compound  space group  case  functional  DFT-RPBE band gap energy E_g [eV]
KVO2(OH)2  P212121  compare: mixture  RPBE  3.48
Ta4N5  I4/m, No. 87  compare: mixture  RPBE  0.00